Calculated properties

tetragonal LaYO2Te (#107) | r²SCAN | average electron effective mass 4.31 m_e